First-principles data

Bi$_{6}$TeS$_{5}$Se$_{3}$, isolated sheet | PBEsol+D3(BJ) (remark: doubtful: the cell and its end members may not have kept one structure) | ΔE$_{mix}$ vs. isostructural 2D Bi$_{2}$Te$_{2}$Se and 2D Bi$_{2}$S$_{2}$Se: -10.25 meV per atom